According to r²SCAN on r²SCAN+rVV10 geometries, a surface C atom (bonded to 3 H, and to C of the adsorbate; 0.3 Å below the adsorbate-free surface's top heavy atom) beside reacted benzaldehyde (turned into C8H9O (with CH3 from the slab, on Si)) on α-cristobalite SiO2(101) surface with 2.4 OSi(CH3)3 and 2.4 OH groups per nm² (adsorption density 0.61 nm⁻²) (remark: one of several forms of this termination; other products may be lower) has a Bader charge of C (ground state) of 0.01 e and a Bader charge of C (with the core hole, counting its charge) of -1.07 e.